| Crystal | Symmetry | Theory | Long-wavelength limit of the optical refractive index n∞ | Electronic part of the relative permittivity (εel) | Optical constant n at 589 nm | Zero-frequency electronic birefringence Δn(0) | Double refraction for 589 nm light | Direct absorption edge (α = 1 μm⁻¹) [eV] |
|---|---|---|---|---|---|---|---|---|
| Rb₂HoYSe₄ | P2/m | r2SCAN+rVV10 shifted to the HSE06 gap | 2.26 | 5.11 | 2.40 | 0.099 | 0.137 | 3.52 |